{"formula": "Li2PbGeS4", "sg": "I-42m, tetragonal", "xc": "r²SCAN", "shear modulus μ [GPa]": 20, "modulus of elasticity in tension [GPa]": 51}
{"formula": "Sm2PdGa3", "sg": "Cm, monoclinic", "xc": "r²SCAN", "D_calc [g/cc]": 8.23, "signed distance to the hull of all other phases (positive above) [meV atom⁻¹]": 31, "DOS at EF [per eV per atom]": 0.46}
{"formula": "NiSi64", "sg": "R-3m", "case": "interstitial H", "xc": "r²SCAN, against HSE06's band edges", "donor transition level below the conduction band minimum [eV]": 0.47, "trap depth of the deepest defect level, relative to the nearest band edge [eV]": 0.43, "energy of the defect's acceptor level (E_VBM = 0) [eV]": 0.66, "formation energy of interstitial H⁺ with the Fermi level at the valence band maximum [eV]": 1.28}
{"formula": "TlSe-type TlInS2", "case": "neutral V_In, In-rich", "xc": "r²SCAN", "defect formation enthalpy ΔHf [eV]": 3.90}
{"formula": "Sr6P3N", "sg": "R-3c, rhombohedral", "xc": "r²SCAN", "K0 [GPa]": 36}
{"formula": "CuInTe2", "sg": "I-42d", "case": "neutral Te vacancy, Te-rich", "xc": "HSE", "defect formation enthalpy ΔHf [eV]": 2.20}
{"formula": "wurtsalt ZnZrN2", "xc": "evGW0 from r²SCAN", "smallest direct gap from eigenvalue self-consistent GW0 [eV]": 3.98}
{"formula": "ZnHfO3", "sg": "R3c, rhombohedral", "case": "(11-20) surface", "xc": "r²SCAN", "γ_surf [J m-2]": 1.56}